Computed values

Crystal  System  Method  Remark  Result
4H-CSi  substitutional Ag on the Si site (AgSi), most stable geometry for each charge state  DD-r2SCAN  not checked against measurements  trap level E$_{t}$ − E$_{v}$ (+/0) 0.50 eV; pressure coefficient of the (+1/0) transition level relative to the valence band maximum 4 meV/GPa; pressure derivative of the (+1/0) level depth below the conduction-band minimum -1 meV/GPa
baddeleyite-type HfO$_{2}$  substitutional C on the O site (CO), O site type: 3 × Hf at mean 2.08 Å, spin polarization 0 μB at q = +4 and 1 μB at q = +3, metastable minimum used for q = +3  HSE  it has rearranged away from the named sites  trap level E$_{t}$ − E$_{v}$ (4+/3+) 2.94 eV; trap depth E$_{c}$ − E$_{t}$ (4+/3+) 2.78 eV